Computed values

formula; space group; system; method; calculated energy gap [eV]; experimental value
K₂PtC₂ (11-20); P-3m1; d_slab = 10.4 Å; HSE06@PBE; 1.4; -
tetragonal BiOCl; P4/nmm; sheet, 3-layer; LDA (VWN); 2.5; bulk BiOCl (P4/nmm): band gap 3.2 eV (indirect)